Calculated properties

Crystal & Symmetry & Case & Theory & K$_0$ [GPa] \\
\hline
In$_2$Cu$_3$Pd$_2$ & C2/m & constrained to the Pd$_2$Au$_3$In$_2$ lattice & PBEsol & 54 \\